First-principles data

According to MACE-MPA-0 (machine-learned potential), monoclinic WMo7Ir5Pt3 (Pm) (+2% uniaxial deformation along [001]) has an E_strained − E_unstrained of 6.603 meV/atom and a σ (uniaxial, tension positive) of 6.895 GPa.
According to MACE-MPA-0 (machine-learned potential), hexagonal La2Ni2I (P-6m2) (-2.25% biaxial strain parallel to (11-20), zero out-of-plane strain) has an E_strained − E_unstrained of 7.718 meV/atom and an average of the two in-plane principal stresses (tension taken as positive) of -2.205 GPa.